Simulation summary

When a C atom (in C4H10N; bonded to 2 H, N and C; one of 2 alike) of reacted SiH2(NEt2)2 (split into C4H12NSi (on O) and C4H10N (on Si)) on amorphous SiO₂ after drying, with 1.4 free OH/nm² and exposed, strained Si centers (at a coverage of 0.69/nm²) is calculated with r²SCAN ΔSCF on r²SCAN+rVV10 geometries (remark: not checked against measurements; one small patch, and a learned potential made the glass; the surface is metastable, as it has a lower form; other products may be lower), the core-level C 1s binding-energy shift (relative to C bonded to 2 H, N and C in gaseous SiH2(NEt2)2) is 0.02 eV, the initial-state part of the C 1s shift (relative to C bonded to 2 H, N and C in gaseous SiH2(NEt2)2) is 0.66 eV and the final-state (screening) part of the C 1s shift (relative to C bonded to 2 H, N and C in gaseous SiH2(NEt2)2) is -0.64 eV. We ran HSE06 ΔSCF on a C atom (bonded to 1 C at 1.53 Å and 3 Si at 1.90 to 1.93 Å; 1.2 Å from the defect's centre; 1.3 Å into the 4H-SiC from the interface at the Si face (0001) of 4H-SiC) at a regular C-C bond with added H (charge 0; spin moment 1 μB; 1.0 Å into the 4H-SiC from the interface at the Si face (0001) of 4H-SiC) in a stack of SiO2 on the polar faces of 4H-SiC (model 4) (remark: atoms' shifts narrowly missed their lab check; one small model of the interface; the mean of any spin-split line; the passivant doesn't stay bonded at the defect; the named bond stays whole, and another breaks) and found that its ΔBE(C 1s) vs. the interior average of defect-free 4H-SiC is 0.83 eV. When a C atom (bonded to H and 2 C, and to 2 W of the surface; C-C 1.44 to 1.45 Å, C-surface W 2.56 to 2.57 Å) of intact adsorbed PhSH on bare W(110) slab (at a coverage of 0.88/nm²) is calculated with RPBE ΔSCF on r²SCAN+rVV10 geometries (remark: not checked against measurements; at best metastable, as a reacted form is lower), the core-level C 1s binding-energy shift (relative to C bonded to H and 2 C in gaseous PhSH, 1.39 and 1.39 Å from its heavy neighbours, after adding the adsorbate-free surface's work function) is -0.87 eV. We ran HSE06 ΔSCF on r²SCAN+rVV10 geometries on a C atom (in C5H5Ru; bonded to H, 2 C and Ru; one of 5 alike) of the adsorbed product of the step O-H* + RuCp2 → O-Ru(C5H5)* + CpH on hydroxylated monoclinic HfO2(-111), with 2.3 terminal OH and 2.3 bridging OH per nm² (coverage 0.76 per nm²) (remark: not checked against measurements; the product may have lower forms) and found that its core-level C 1s binding-energy shift (relative to C bonded to H, 2 C and Ru in gaseous RuCp2) is -0.06 eV. We ran HSE06 ΔSCF on r²SCAN+rVV10 geometries on a C atom (in C6H16HfN2; bonded to 3 H and N; one of 2 alike) of the adsorbed product of the step O-H* + O-Hf(NEtMe)3* → (O)2Hf(NEtMe)2* + HNEtMe (earlier: Hf(NEtMe)4 binds at O-H and loses NEtMe as HNEtMe) on hydroxylated hexagonal La2O3(0001), with 10.0 OH per nm² (coverage 0.83 per nm²) (remark: not checked against measurements; one of several forms of this termination; the surface is metastable, as it has a lower form; the product may have lower forms; a little less sure, as it converged slowly) and found that its C 1s binding energy shift vs. C bound to 3 H and N in gaseous TEMAH is -1.67 eV. We ran r²SCAN ΔSCF on r²SCAN+rVV10 geometries on a C atom (in C6H14N; bonded to H, N and 2 C; one of 2 alike) of the adsorbed product of the step SiH3(NiPr2) → SiH3* + NiPr2* on bare Mo(110) slab (at a coverage of 0.89/nm²) (remark: not checked against measurements; the product may have lower forms) and found that its core-level C 1s binding-energy shift (relative to C bonded to H, N and 2 C in gaseous SiH3(NiPr2), after adding the adsorbate-free surface's work function) is -1.11 eV, its initial-state part of the C 1s shift (relative to C bonded to H, N and 2 C in gaseous SiH3(NiPr2), after adding the adsorbate-free surface's work function) is 1.54 eV and its final-state (screening) part of the C 1s shift (relative to C bonded to H, N and 2 C in gaseous SiH3(NiPr2), after adding the adsorbate-free surface's work function) is -2.65 eV. When a C atom (in C3H5O; bonded to 2 H and 2 C) of reacted EtCOOH (split into C3H5O (on Ir and O) and OH (on Ir)) on Ir(111)-(2×2) with 0.25 ML of O in fcc sites (at a coverage of 0.98/nm²) is calculated with RPBE ΔSCF on r²SCAN+rVV10 geometries (remark: not checked against measurements; other products may be lower), the core-level C 1s binding-energy shift (relative to C bonded to 2 H and 2 C in gaseous EtCOOH, after adding the adsorbate-free surface's work function) is -1.14 eV. When a C atom (in C6H18N3Zr; bonded to 3 H and N; one of 6 alike) of the adsorbed product of the step Si-H* + Zr(NMe2)4 → Si-Zr(NMe2)3* + HNMe2 on Si(100)-(2×1), with one H on each dimer atom (coverage 0.85 per nm²) is calculated with HSE06 ΔSCF on r²SCAN+rVV10 geometries (remark: not checked against measurements; the product may have lower forms), the C 1s core-level shift relative to C bonded to 3 H and N in gas-phase Zr(NMe2)4 is -0.04 eV. When a C atom (in C11H13Hf; bonded to 3 H and Hf, and to 3 Ru of the surface) of reacted HfCp2Me2 (split into C11H13Hf (on Ru) and CH3 (on Ru)) on bare Ru(0001) (coverage 0.99 per nm²) is calculated with PBEsol ΔSCF on r²SCAN+rVV10 geometries (remark: not checked against measurements; other products may be lower), the core-level C 1s binding-energy shift (relative to C bonded to 3 H and Hf in gaseous HfCp2Me2, after adding the adsorbate-free surface's work function) is 1.60 eV. We ran PBEsol ΔSCF on r²SCAN+rVV10 geometries on a C atom (bonded to 2 H, and to Si and Co of the surface) of intact adsorbed CH2 on adsorbate-free (111) surface of CoSi₂ with Si/Co/Si as its top three atomic layers (at a coverage of 0.91/nm²) (remark: not checked against measurements) and found that its C 1s BE shift from C with 4 bonded H neighbors in CH₄ vapor (WF of the adsorbate-free surface added) is -2.98 eV. When a C atom (bonded to H and 2 C; one of 2 alike) of intact adsorbed CoCp(CO)2 on bare TiN(100) (coverage 0.86 per nm²) is calculated with RPBE ΔSCF on r²SCAN+rVV10 geometries (remark: not checked against measurements; partly dissociated, with a bond stretched by over 18%), the core-level C 1s binding-energy shift (relative to C bonded to H, 2 C and Co in gaseous CoCp(CO)2, after adding the adsorbate-free surface's work function) is -4.21 eV. When a C atom (in C3H9Si; bonded to 3 H and Si; one of 3 alike) of reacted SiMe3Cl (split into C3H9Si (on O) and Cl (on Zr)) on bare (-111) surface of monoclinic ZrO₂ (at a coverage of 0.75/nm²) is calculated with PBEsol ΔSCF on r²SCAN+rVV10 geometries (remark: not checked against measurements; other products may be lower), the C 1s XPS chemical shift vs. C bonded to 3 H and one Si in gas-phase TMCS is -0.81 eV. We ran PBEsol ΔSCF on r²SCAN+rVV10 geometries on a C atom (in C5HF6O2, which has no bond to the surface; bonded to O and 2 C; one of 2 alike) of reacted hexafluoroacetylacetone (enol) (split into C5HF6O2 (with no bond to the surface) and H (on N)) on (0001) surface of β-Si₃N₄ with NH₂ and NH coverages of 6.0 and 6.0 nm⁻² (at a coverage of 0.67/nm²) (remark: not checked against measurements; other products may be lower; less sure, as electrons probably drifted into a level that the hole pulls down) and found that its ΔEB(C 1s) vs. C bonded to O and 2 C in Hhfac(g) (heavy-neighbor distances 1.23, 1.43 and 1.54 Å) is -3.45 eV. When a C atom (in C4H4S; bonded to H, C and S, and to Al and Ru of the surface) of reacted thiophene (rearranged) on pristine RuAl (110) facet (at a coverage of 1.00/nm²) is calculated with PBEsol ΔSCF on r²SCAN+rVV10 geometries (remark: not checked against measurements; other products may be lower), the core-level C 1s binding-energy shift (relative to C bonded to H, C and S in gaseous thiophene, after adding the adsorbate-free surface's work function) is -1.44 eV. When a C atom (bonded to 2 H, C and S) of intact adsorbed EtSH on bare Co(0001) (coverage 1.19 per nm²) is calculated with r²SCAN ΔSCF on r²SCAN+rVV10 geometries (remark: not checked against measurements; at best metastable, as a reacted form is lower), the core-level C 1s binding-energy shift (relative to C bonded to 2 H, C and S in gaseous EtSH, after adding the adsorbate-free surface's work function) is -1.37 eV, the initial-state part of the C 1s shift (relative to C bonded to 2 H, C and S in gaseous EtSH, after adding the adsorbate-free surface's work function) is 1.48 eV and the final-state (screening) part of the C 1s shift (relative to C bonded to 2 H, C and S in gaseous EtSH, after adding the adsorbate-free surface's work function) is -2.85 eV. When a C atom (in C5H5Ru; bonded to H, 2 C and Ru; one of 5 alike) of the adsorbed product of the step RuCp2 → Ru(C5H5)* + C5H5* on bare Cu(111) slab (at a coverage of 1.14/nm²) is calculated with RPBE ΔSCF on r²SCAN+rVV10 geometries (remark: not checked against measurements; the product may have lower forms), the C 1s core-level shift relative to C bonded to H, 2 C and Ru in gas-phase RuCp2 (adsorbate-free surface's work function added) is -0.86 eV. When a C atom (bonded to 3 H, and to Ni of the surface) of intact adsorbed InMe3 on clean NiSi(010) (Pnma setting, b the shortest axis) (at a coverage of 0.89/nm²) is calculated with PBEsol ΔSCF on r²SCAN+rVV10 geometries (remark: not checked against measurements; the thin slab distorts; the surface is metastable, as it has a lower form; partly dissociated, with a bond stretched by over 18%; at best metastable, as a reacted form is lower), the C 1s CLS (ref.: C bonded to 3 H and In in InMe3 gas, WF of adsorbate-free surface added) is -1.55 eV. We ran RPBE ΔSCF on r²SCAN+rVV10 geometries on a C atom (bonded to 2 O, and to Ni of the surface) of intact adsorbed CO2 on pristine NiAl (110) facet (at a coverage of 1.08/nm²) (remark: not checked against measurements; at best metastable, as a reacted form is lower) and found that its C 1s BE shift from C with 2 bonded O neighbors in CO₂ vapor (WF of the adsorbate-free surface added) is -5.98 eV. When a C atom (in C2H2; bonded to H and C, and to Al of the surface) of reacted C2H2 (turned into C2H3O (with OH from the slab, on Al)) on amorphous Al₂O₃ with 7.2 OH groups/nm² (at a coverage of 0.90/nm²) is calculated with HSE06 ΔSCF on r²SCAN+rVV10 geometries (remark: not checked against measurements; one small patch, and a learned potential made the glass; the surface is metastable, as it has a lower form; other products may be lower), the chemical shift ΔEb of the C 1s photoelectron line, referred to C attached to H and a second C in gas-phase C₂H₂ is -3.22 eV. We ran PBEsol ΔSCF on r²SCAN+rVV10 geometries on a C atom (bonded to 2 H, O and C) of intact adsorbed EtOH on bare Al(111) slab (at a coverage of 0.91/nm²) (remark: not checked against measurements; the hole is probably overscreened in this small cell) and found that its core-level C 1s binding-energy shift (relative to C bonded to 2 H, O and C in gaseous EtOH, after adding the adsorbate-free surface's work function) is -1.01 eV. We ran PBEsol ΔSCF on r²SCAN+rVV10 geometries on a C atom (bonded to H, C and N, and to Ta of the surface; one of 2 alike) of intact adsorbed pyridine on clean cubic TaN(100) in a distorted geometry (at a coverage of 0.65/nm²) (remark: not checked against measurements; the thin slab distorts; the surface is metastable, as it has a lower form; the slab is probably too thin, so it may be 0.4 eV off) and found that its core-level C 1s binding-energy shift (relative to C bonded to H, N and C in gaseous pyridine, after adding the adsorbate-free surface's work function) is -2.58 eV. When a C atom (in C2H5; bonded to 2 H and C, and to Ga of the surface) of reacted AlEt3 (split into C4H10Al (on O) and C2H5 (on Ga)) on amorphous InGaZnO₄ with 6.9 OH groups/nm² (at a coverage of 0.86/nm²) is calculated with r²SCAN ΔSCF on r²SCAN+rVV10 geometries (remark: not checked against measurements; one small patch, and a learned potential made the glass; the surface is metastable, as it has a lower form; other products may be lower), the C 1s BE shift from C bound to 2 H, C and Al in gas-phase TEAl is -0.51 eV, the initial-state part of the C 1s shift (relative to C bonded to 2 H, C and Al in gaseous AlEt3) is 0.90 eV and the final-state (screening) part of the C 1s shift (relative to C bonded to 2 H, C and Al in gaseous AlEt3) is -1.41 eV. We ran r²SCAN ΔSCF on r²SCAN+rVV10 geometries on a C atom (in C5H7O2; bonded to H and 2 C) of reacted acetylacetone (enol) (split into C5H7O2 (on Al and N) and H (on N)) on pristine AlN (10-10) facet (at a coverage of 1.08/nm²) (remark: not checked against measurements; other products may be lower) and found that its C 1s CLS vs. gaseous acetylacetone (C site bonded to H and 2 C) is -2.02 eV, its initial-state part of the C 1s shift (relative to C bonded to H and 2 C in gaseous Hacac) is -0.60 eV and its final-state (screening) part of the C 1s shift (relative to C bonded to H and 2 C in gaseous Hacac) is -1.42 eV.